Simulation summary

| formula | theory | remark | forward activation barrier from the adsorbed reactant [eV] |
|---|---|---|---|
| the reaction CHCHCHCHCHCHO* → CHCHCCHCHCHO* + H* on Rh(100) | rev-vdW-DF2 | this method missed its lab check | 0.49 |